Calculated properties

HSE06+D3 gives CClF<sub>3</sub> (Cmc2<sub>1</sub>) a calculated band gap of 8.7 eV.

EV93 predicts that Na<sub>2</sub>NiO<sub>2</sub> (P-3m1) has a calculated band gap of 0.0 eV.

DFT-HSE06 gives InGaAsSb (P2<sub>1</sub>/m) a calculated band gap of 0.0 eV.

rev-vdW-DF2 predicts that NaAgYInI<sub>6</sub> (R3) (+1% equibiaxial strain in (0001)) has a calculated band gap of 2.3 eV.

DFT-PBEsol predicts that monoclinic KRb2Sc3Te6 (No. 8) has a calculated band gap of 0.8 eV.

DFT-r2SCAN gives CaCdSi<sub>2</sub>N<sub>4</sub> (I-4) a calculated band gap of 2.7 eV.

PBEsol+DMFT gives NbW<sub>2</sub>CN<sub>2</sub> (Cm) a calculated band gap of 0.0 eV.

WC gives Ra3SrTe4 (Cmmm) a calculated band gap of 1.7 eV.